Simulation summary

ordered Hf0.5Zr0.5O2 (Cmmm), Sr dopant on a Zr site; DD-RSH-CAM; transition level above valence band (+2/+1): 0.49 eV; transition level below conduction band (+2/+1): 6.04 eV; transition level above valence band (+1/-1): 1.37 eV; transition level below conduction band (+1/-1): 5.15 eV; transition level above valence band (-1/-2): 1.63 eV; transition level below conduction band (-1/-2): 4.89 eV
alpha-quartz GeO2, Y dopant on a Ge site, charge +2, spin 3/2, about C1 symmetry, nucleus: O with 1 Ge at 1.82 Å and 1 Y at 2.39 Å, 2.9 Å from the atom with the most spin; DD-PBE0 on HSE06 geometries (remark: a lower, rearranged state exists; a state with opposed spins is lower; the ground state is unsure); isotropic ¹⁷O hyperfine coupling a: -20.1 MHz; axial ¹⁷O hyperfine coupling b (A∥ = a + 2b): -45.8 MHz; quadrupole coupling eQVzz/h of ¹⁷O: -14.5 MHz; net spin on the atom (in its Voronoi cell): 0.950 electrons
Ni(iPr-dad)2/H2 thermal ALD of Ni on Ni(111), doses: 10 Pa for 2 s then 100 Pa for 10 s, with 5 s purges, iPr-dad: 1,4-diisopropyl-1,4-diazabutadiene; a mean-field microkinetic model on optB88-vdW//rev-vdW-DF2 (worse than guessing on published processes) (remark: this model missed its lab check; the model has no sink for the precursor's carbon, so any that stays limits growth; no growth of Ni, with solid C favoured; that may be false, as this functional puts deposition too far uphill); net Ni growth per cycle (100 °C): 0.00 atoms/nm²; net Ni growth per cycle (200 °C): 0.096 atoms/nm²
(001)Si/SiO2 structure (model no. 3), O atom (bonded to 2 Si at 1.62 to 1.64 Å with an angle of 146°; 4.3 Å from the defect's centre; 0.5 Å into the amorphous SiO2 from the interface) at a Si vacancy with added 2 H (charge -1; spin moment 1 μB; 3.4 Å into the Si from the interface) in a stack; r2SCAN ΔSCF on HSE06 geometries (remark: atoms' shifts narrowly missed their lab check; one small model of the interface; the mean of any spin-split line); core-level O 1s binding-energy shift (relative to the mean line inside the amorphous SiO2 without the defect): -1.17 eV
AlN, N interstitial adjacent to a Ga dopant on an Al site, charge +2, spin 1/2, about C1 symmetry, nucleus: Al with 4 N at 1.83 to 1.95 Å, 2.79 Å from the atom with the most spin; PBEsol on HSE06 geometries; quadrupole coupling eQVzz/h of ²⁷Al: 16.8 MHz; net spin on the atom (in its Voronoi cell): 0.036 electrons
amorphous Ga-Zn oxide (Ga:Zn = 2:1), Zn atom (neighbours O at 1.93, 1.96 and 2.00 Å; H at 1.65 Å; nearest metal Ga at 2.81 Å; 1.65 Å from the defect) at interstitial H (charge -1; as H on metal; nearest metals Zn at 1.7 Å, Ga at 1.7 Å, Ga at 2.8 Å, Ga at 3.0 Å and Ga at 3.4 Å); HSE06 on r2SCAN geometries (remark: such values missed their lab check; a learned potential made the glass; usually not the lowest form at this charge); quadrupole coupling C_Q of ⁶⁷Zn: 12.3 MHz; field-gradient asymmetry η: 0.72
Ni2Al3 (P-3m1), free-standing 1 nm thick (11-20) film, 5 atomic layers; PBEsol on rescaled r2SCAN geometries; density of states at the Fermi level: 0.412 states/(eV atom)
non-crystalline In-Ga oxide of metal composition In:Ga = 1:5, O atom (bonded to 1 In and 2 Ga; 2.92 Å from the defect) at an O vacancy (charge +2; the missing O was bonded to 1 In and 2 Ga; nearest metals Ga at 2.1 Å, Ga at 2.3 Å, In at 2.4 Å, Ga at 3.1 Å and Ga at 3.2 Å); r2SCAN (remark: not checked against measurements; a learned potential made the glass; includes a lasting rearrangement of the glass; without the cell's charged background, about 0.2 eV higher per unit of positive charge; with the core hole its sign may differ); initial-state O 1s binding-energy shift (relative to its element's mean in the defect-free film): 0.12 eV; initial-state O 1s binding-energy shift (relative to the same atom without the defect): 0.44 eV
reaction Rh(Me-amd)(CO)2* → Rh(CO)2* + Me-amd* on Rh(111) precovered with 10.2 O per nm², 1.57 nm² cell, Me-amd: N,N'-dimethylacetamidinate; harmonic transition-state theory on RPBE//rev-vdW-DF2 (remark: DFT didn't follow the whole path; may be too fast, as any rise to the separated fragments isn't counted); log10 of the reaction probability per collision from the gas (300 °C, if the layer doesn't block it): -27.6
vapor-phase conversion of InCl3 and GeH4 into InHCl2 and GeH3Cl by exchange of ligands; transition-state theory with Eckart tunneling on PW6B95-D3(BJ)//ωB97X-D3(BJ) (remark: not checked against measurements); log10 of the rate constant in cm³ molecule⁻¹ s⁻¹ (100 °C, high-pressure limit): -24.2; log10 of the rate constant in cm³ molecule⁻¹ s⁻¹ (200 °C, high-pressure limit): -21.7; log10 of the rate constant in cm³ molecule⁻¹ s⁻¹ (300 °C, high-pressure limit): -20.1; log10 of the rate constant in cm³ molecule⁻¹ s⁻¹ (400 °C, high-pressure limit): -19.0
4H-SiC, H in an interstitial position adjacent to a Ga dopant on a Si site, 4H polytype, charge -1, spin 1/2, on the quasi-cubic site of Si, about Cs symmetry, nucleus: Si with 4 C at 1.85 to 1.90 Å, 3.9 Å from the atom with the most spin, mean of 2 alike; DD-PBE0 on HSE06 geometries (remark: this charge is never the stable one); net spin on the atom (in its Voronoi cell): 0.019 electrons
Ge, substitutional Sn impurity adjacent to a substitutional N impurity, net spin 1 μB at charge 0 and 0 μB at charge -1; HISS + one-dimensional multiphonon theory with HSE06 coupling (remark: one vibration describes it poorly; from an extrapolated curve; such values missed their lab check badly, and real capture can be far faster); direct multiphonon capture cross-section at 300 K (hole capture at charge -1): 2.7e-14 cm²
Mo3Si (Pm-3n), self-supporting film (orientation (111), thickness 0.74 nm), 11 atomic layers, both faces Si-terminated, 300 K, current along [10-1]; RPBE on rescaled r2SCAN geometries (remark: not checked against measurements); ballistic conductance per width: 3.22 G₀/nm; ballistic conductance per cross-sectional area: 0.334 ×10¹⁵ S/m²; ratio to the bulk's ballistic conductance per area: 0.437; ratio to the bulk's conductivity (at the same constant relaxation time): 0.116
gas-phase protolysis RuCp2 + PH3 → Ru(PH2)Cp + CpH; r2SCAN-D4//ωB97X-D3(BJ) (remark: the same calculation in ωB97M-V missed its lab check on activation energies; the saddle lies below the separated products); activation enthalpy at 298 K (from separated reactants, singlet path): 149.7 kJ/mol
pristine GaAs(110) surface with +3.0% strain applied in the surface plane, neutral P atom on As's site, 1.44 nm² cell; rev-vdW-DF2//r2SCAN+rVV10 (remark: r2SCAN+rVV10 missed its lab check); segregation energy from the sixth atomic layer to the top atomic layer (negative if favourable): 0.18 eV; segregation energy from the sixth atomic layer to the second atomic layer (negative if favourable): 0.00 eV; segregation energy from the sixth atomic layer to the third atomic layer (negative if favourable): 0.02 eV; segregation energy from the sixth atomic layer to the fourth atomic layer (negative if favourable): 0.00 eV
bare NiSi(010), in the setting Pnma, whose b is the shortest axis, Cr atom (bonded to 6 C) of intact adsorbed Cr(CO)6, coverage 0.89 per nm²; r2SCAN on r2SCAN+rVV10 geometries (remark: the thin slab distorts; the surface is metastable, as it has a lower form; at best metastable, as a reacted form is lower); Bader charge of Cr (ground state): 1.21 e; Bader charge of Cr (with the core hole, counting its charge): 0.98 e; adsorbate's gain of Bader electrons with the core hole (which overstates the charge transfer): 0.72
ferroelectric orthorhombic (Pca2_1) Hf0.5Zr0.5O2(111) sandwiched between short-circuited Pt(111) electrodes, 10 cation planes thick, ordered alloy, fcc Pt strained to fit the film, abrupt single-domain model, polarization counted from cubic fluorite, planes counted from the interface that the polarization points away from; r2SCAN+rVV10 (remark: not checked against measurements; an electrode reconstructed); out-of-plane polar cation-anion offset in cation plane 7: 0.17 Å; out-of-plane polar cation-anion offset in cation plane 8: 0.17 Å; out-of-plane polar cation-anion offset in cation plane 9: 0.17 Å; out-of-plane polar cation-anion offset in cation plane 10: 0.23 Å
reaction Ti(CH3)2(Cp)* → Ti(CH3)2* + (Cp)* on N/Ti-terminated TiN(100); optB88-vdW//rev-vdW-DF2 (remark: this method puts whole depositions too far uphill); reaction energy (each species adsorbed separately): 1.12 eV
wurtzite AlN with Ga on 4.17% of the cation sites and Gd on 4.17% of the cation sites, stress-free, one quasi-random Al44Ga2Gd2N48 cell; PBEsol; longitudinal sound speed along c at open circuit: 9.84 km/s
amorphous SiO2 with 4.1 OH per nm², F atom (in F2Ge; bonded to Ge; one of 2 alike) of the adsorbed product of the step O-H* + O-GeF3* → (O)2GeF2* + HF (earlier: GeF4 binds at O-H and loses F as HF), coverage 0.69 per nm²; PBEsol ΔSCF on r2SCAN+rVV10 geometries (remark: not checked against measurements; one small patch, and a learned potential made the glass; the surface is metastable, as it has a lower form; the product may have lower forms); core-level F 1s binding-energy shift (relative to F bonded to Ge in gaseous GeF4): -1.12 eV
HF + Si(OH)3(SiH(SiH3)2) → SiF(OH)3 + SiH2(SiH3)2 (in water), undissociated molecules at 1 mol/L in pure water, no explicit solvent; DLPNO-CCSD(T)/CBS//B3LYP-D4 plus ωB97M-V/SMD solvation (remark: checked against only a few measurements; the continuum hydrates HF too weakly); Gibbs energy of reaction at 25 °C: -152.5 kJ/mol
ZnO, S dopant on an O site adjacent to a Cu dopant on a Zn site, charge 0, spin 1/2, about Cs symmetry; r2SCAN on HSE06 geometries; net spin on all the Cu atoms: 0.59 electrons; net spin on all the O atoms: 0.23 electrons; net spin on all the S atoms: 0.15 electrons; net spin on all the Zn atoms: 0.03 electrons
Al(CH3)2Cl* ⟶ Al(CH3)Cl* + CH3* on Al/Ni-terminated NiAl(110) with an Cl areal density of 7.5 atoms per nm², 0.94 nm² cell; harmonic transition-state theory on rev-vdW-DF2 (remark: this method missed its lab check on clean surfaces' barriers; the layer rearranges into a higher form than its reference, and a lower one may exist; an adsorbed state may be short-lived; only an estimate, as no saddle converged; may be too fast, as any rise to the separated fragments isn't counted); log10 of the forward rate constant in s⁻¹ (200 °C): 5.0; log10 of the forward rate constant in s⁻¹ (300 °C): 6.2; log10 of the forward rate constant in s⁻¹ (400 °C): 7.1
NH2NH adsorbed on Mo(110) already carrying 5.3 I adatoms per square nanometre, 1.12 nm² cell; rev-vdW-DF2 (remark: this method missed its lab check on clean surfaces); formation energy (against NH3(g) and H2(g)): 0.19 eV; change in adsorption energy from the clean surface (positive if weaker): 0.57 eV
amorphous In-Zn oxide (In:Zn = 5:1), In atom (bonded to 5 O at 2.09 to 2.20 Å), defect-free, quenched sample 3; r2SCAN with semicore states (remark: such values missed their lab check, which had only other elements; a learned potential made the glass); quadrupole coupling C_Q of ¹¹⁵In: 234 MHz
reaction Ir(CH2CHCHCH2)(Cp)* → Ir(cyclo[CCHCHCHCH])(CH2CHCHCH2)* + H* on Ir(211) precovered with 1.6 (Cp) per nm², 1.82 nm² cell; rev-vdW-DF2 (remark: this method missed its lab check on clean surfaces' barriers; the barrier may be too high, as the path starts above the reactants' lowest state); activation barrier from the adsorbed reactant: 0.82 eV; energy of the transition state relative to the gas-phase reactant: -2.98 eV; energy of the transition state less that on the clean surface, both relative to the gas: 1.18 eV
a Si dangling bond (backed by two Si and one O) near the interface of HfO2/nitrided SiO2 on Si(001), 0.4 Å into the Si from interface 4, the lower (001) face of Si against SiO2, total charge 0, reaction: Si• + H2 → Si-H + H; HSE06 (remark: one path at one site in one model; this method missed its lab check); reaction energy from separated reactants to separated products: 0.88 eV
Mg at the Σ5 (210)[001] symmetric tilt boundary in body-centred cubic W, 1.11 solute atoms per nm²; r2SCAN (remark: this method missed its lab check); segregation energy from its most stable site in bulk W (negative if bound) (most stable site): -0.90 eV
non-crystalline Ga-Zn oxide of metal composition Ga:Zn = 1:1, O atom (neighbours Ga at 1.93 Å (which has 4 O), Ga at 1.94 Å (4 O), Ga at 1.97 Å (4 O), Zn at 2.20 Å (4 O); 1.89 Å from the defect) at an O vacancy (charge +2; the missing O was bonded to 2 Ga and 1 Zn; nearest metals Ga at 1.7 Å, Ga at 2.0 Å, Zn at 2.3 Å, Ga at 2.6 Å and Ga at 2.7 Å); r2SCAN (remark: such values missed their lab check; a learned potential made the glass; the sign means little, as η is near 1); quadrupole coupling C_Q of ¹⁷O: -2.77 MHz; field-gradient asymmetry η: 0.86
the gas-phase dissociation MgCp(SiH3)⁻ → MgCp⁻ + SiH3; ωB97M-V//ωB97X-D3(BJ) (remark: not checked against measurements); dissociation energy at 0 K: 1.79 eV
surface step SiCH3* + H* → CH4* + Si* over Si-terminated Mo5Si3(110); harmonic transition-state theory on r2SCAN+rVV10//rev-vdW-DF2 (remark: the same calculation in rev-vdW-DF2 missed its lab check on barriers; a lower path, on which other bonds change too, may exist); log10 of the forward rate constant in s⁻¹ (200 °C, per site at unit coverages): -16.8; log10 of the forward rate constant in s⁻¹ (300 °C, per site at unit coverages): -11.5; log10 of the forward rate constant in s⁻¹ (400 °C, per site at unit coverages): -7.8; log10 of the backward rate constant in s⁻¹ (300 °C, per site at unit coverages): -5.1
amorphous In-Zn oxide (In:Zn = 1:2), O atom (bonded to 3 In; 3.32 Å from the defect) at an O vacancy (charge 0; the missing O was bonded to 2 In and 2 Zn; nearest metals In at 1.8 Å, Zn at 1.8 Å, Zn at 2.5 Å, In at 2.7 Å and Zn at 3.1 Å); LAK on r2SCAN geometries (remark: such values missed their lab check; a learned potential made the glass; the sign means little, as η is near 1); quadrupole coupling C_Q of ¹⁷O: 3.49 MHz